Calculated properties

Q: What does r2SCAN on r2SCAN+rVV10 geometries give for a surface Rh atom (bonded to 9 Rh, and to S of the adsorbate; 0.1 Å above the adsorbate-free surface's top heavy atom; one of 3 alike) beside reacted COS (split into CO (on Rh) and S (on Rh)) on bare Rh(111) (coverage 1.01 per nm²) (remark: other products may be lower)?
A: The Bader charge on Rh in the ground state is 0.03 e, the q_Bader(Rh) with the core hole (hole charge included) is -0.10 e and the range of initial-state Rh 3d5/2 core-level shifts among like atoms (max − min) is 0.06 eV.